Calculated properties

[r2SCAN+rVV10] cesium lithium iodide (CsLi2I3) (P-4m2, No. 115): Vzz(Cs) = -1.98 ×10²¹ V/m², Cs quadrupolar asymmetry parameter ηQ = 0.00, modulus of the cesium nuclear quadrupole coupling e²Qq/h = 0.164 MHz, highest-frequency Cs NQR line = 0.035 MHz, Vzz(Li) = 0.012 ×10²¹ V/m², Li quadrupolar asymmetry parameter ηQ = 0.92